First-principles data

Within HISS, osmium on the silicon site (Os$_{\mathrm{Si}}$) in β-silicon nitride (M$_{tot}$ = 1 μ_B at q = -1, M$_{tot}$ = 0 μ_B at q = -2, metastable state at q = -2) (remark: one charge is never the lowest (negative U); a lower electronic state was found; such barriers missed their lab check, and real ones can be far lower) is found to have a classical capture barrier from the configuration-coordinate curves (electron capture at charge -1) of 0.14 eV and a Marcus capture barrier (electron capture at charge -1) of 0.11 eV.

Carbon on the oxygen site (C$_{\mathrm{O}}$) in beta-gallium oxide (No. 12) (oxygen site having 3 gallium neighbours, mean distance 1.87 Å, excess of spin-up over spin-down worth 1 μB at charge +1 and 0 μB at charge 0) was studied in HISS (remark: one charge is never the lowest (negative U); such barriers missed their lab check, and real ones can be far lower), where its classical capture barrier from the configuration-coordinate curves (electron capture at charge +1) equals 0.19 eV and its Marcus capture barrier (electron capture at charge +1) equals 0.26 eV.

Within hybrid DFT (HSE06), titanium on the hafnium site (Ti$_{\mathrm{Hf}}$) in polar orthorhombic hafnium oxide (No. 29) (μ$_{tot}$(q = 0) = 0 μB, μ$_{tot}$(q = -1) = 1 μB) (remark: such barriers missed their lab check, and real ones can be far lower) is found to have a classical capture barrier from the configuration-coordinate curves (electron capture at charge 0) of 0.37 eV, a Marcus capture barrier (electron capture at charge 0) of 0.37 eV, a classical capture barrier from the configuration-coordinate curves (hole capture at charge -1) of 2.19 eV and a Marcus capture barrier (hole capture at charge -1) of 1.59 eV.

Within HISS, cobalt on the zirconium site (Co$_{\mathrm{Zr}}$) in monoclinic zirconia (No. 14) (μ$_{tot}$(q = 0) = 5 μB, μ$_{tot}$(q = -1) = 4 μB) (remark: from an extrapolated curve; such barriers missed their lab check, and real ones can be far lower) is found to have a classical capture barrier from the configuration-coordinate curves (electron capture at charge 0) of 2.42 eV.

Within DFT (r2SCAN), platinum in an interstitial position (Pt$_{\mathrm{i}}$) in 4H-silicon carbide (μ$_{tot}$(q = -1) = 1 μB, μ$_{tot}$(q = -2) = 0 μB) (remark: such barriers missed their lab check, and real ones can be far lower) is found to have a classical capture barrier from the configuration-coordinate curves (electron capture at charge -1) of 0.11 eV, a Marcus capture barrier (electron capture at charge -1) of 0.11 eV and a Marcus capture barrier (hole capture at charge -2) of 2.40 eV.

Au on Si's site in diamond cubic Si (Fd-3m) (net spin 1 μB at charge 0 and 0 μB at charge -1) was studied in HISS (remark: the spin is unsure; a lower electronic state was found; from an extrapolated curve; such barriers missed their lab check, and real ones can be far lower), where its classical capture barrier from the configuration-coordinate curves (electron capture at charge 0) equals 0.50 eV and its classical capture barrier from the configuration-coordinate curves (hole capture at charge -1) equals 0.58 eV.

The hydrogen-tungsten pair (H$_{\mathrm{i}}$–W$_{\mathrm{In}}$) in IGZO (No. 10) (cation-ordered model, 6-fold O-coordinated In site, mean neighbour distance 2.19 Å, spin moment 1 μB at charge +3 and 2 μB at charge +2) was studied in hybrid DFT (HSE06) (remark: the pair isn't bound at some charges; from an extrapolated curve; such barriers missed their lab check, and real ones can be far lower), where its classical capture barrier from the configuration-coordinate curves (electron capture at charge +3) equals 0.03 eV, its Marcus capture barrier (electron capture at charge +3) equals 0.03 eV and its Marcus capture barrier (hole capture at charge +2) equals 0.67 eV.

Hydrogen in an interstitial position (H$_{\mathrm{i}}$) in sinoite (disilicon dinitride oxide) (μ$_{tot}$(q = +1) = 0 μB, μ$_{tot}$(q = 0) = 1 μB) was studied in hybrid DFT (HSE06) (remark: a lower electronic state was found; one charge is never the lowest (negative U); the carrier changes its orbital on the way; one vibration describes it poorly; such barriers missed their lab check, and real ones can be far lower), where its classical capture barrier from the configuration-coordinate curves (hole capture at charge 0) equals 0.07 eV.

Within HISS, palladium on the aluminum site (Pd$_{\mathrm{Al}}$) in corundum (alumina) (μ$_{tot}$(q = -2) = 1 μB, μ$_{tot}$(q = -3) = 0 μB) (remark: such barriers missed their lab check, and real ones can be far lower) is found to have a classical capture barrier from the configuration-coordinate curves (electron capture at charge -2) of 0.00 eV and a Marcus capture barrier (electron capture at charge -2) of 0.01 eV.

Magnesium on the silicon site (Mg$_{\mathrm{Si}}$) in alpha-quartz silica (μ$_{tot}$(q = 0) = 0 μB, μ$_{tot}$(q = -1) = 1 μB) was studied in DFT (r2SCAN) (remark: it has rearranged away from the named sites; the spin is unsure; a lower electronic state was found; one vibration describes it poorly; such barriers missed their lab check, and real ones can be far lower), where its classical capture barrier from the configuration-coordinate curves (electron capture at charge 0) equals 0.01 eV and its classical capture barrier from the configuration-coordinate curves (hole capture at charge -1) equals 0.02 eV.

Within DFT (r2SCAN), tungsten in an interstitial position (W$_{\mathrm{i}}$) in gallium nitride (μ$_{tot}$(q = +1) = 1 μB, μ$_{tot}$(q = 0) = 0 μB) (remark: the same atoms are lower as another defect; such barriers missed their lab check, and real ones can be far lower) is found to have a classical capture barrier from the configuration-coordinate curves (electron capture at charge +1) of 0.08 eV, a Marcus capture barrier (electron capture at charge +1) of 0.08 eV and a Marcus capture barrier (hole capture at charge 0) of 1.42 eV.

Within DFT (r2SCAN), an oxygen vacancy (V$_{\mathrm{O}}$) in HZO (No. 7) (O site, CN = 2 Hf + 2 Zr, ⟨d⟩ = 2.19 Å, M = 1 μB (q = +1) and 0 μB (q = 0), metastable geometry for q = +1) (remark: the host also self-traps holes; such barriers missed their lab check, and real ones can be far lower) is found to have a classical capture barrier from the configuration-coordinate curves (hole capture at charge 0) of 1.37 eV and a Marcus capture barrier (hole capture at charge 0) of 1.33 eV.

Within HISS, the vacancy-beryllium pair (V$_{\mathrm{Al}}$–Be$_{\mathrm{Al}}$) in aluminum nitride (μ$_{tot}$(q = +2) = 2 μB, μ$_{tot}$(q = +1) = 1 μB) (remark: the same atoms are lower as another defect; such barriers missed their lab check, and real ones can be far lower) is found to have a classical capture barrier from the configuration-coordinate curves (hole capture at charge +1) of 0.07 eV and a Marcus capture barrier (hole capture at charge +1) of 0.07 eV.

Sc on In's site in bixbyite In2O3 (Ia-3) (on the In site with 6 O neighbours at a mean 2.19 Å, net spin 1 μB at charge +1 and 0 μB at charge 0) was studied in hybrid DFT (HSE06) (remark: the host also self-traps holes; from an extrapolated curve; such barriers missed their lab check, and real ones can be far lower), where its classical capture barrier from the configuration-coordinate curves (hole capture at charge 0) equals 0.13 eV and its Marcus capture barrier (hole capture at charge 0) equals 0.16 eV.

Within DFT (r2SCAN), interstitial Mn in zinc-blende SiGe (F-43m) (an ordered alloy, net spin 5 μB at charge +2 and 4 μB at charge +1) (remark: the carrier changes its orbital on the way; from an extrapolated curve; such barriers missed their lab check, and real ones can be far lower) is found to have a classical capture barrier from the configuration-coordinate curves (electron capture at charge +2) of 1.29 eV.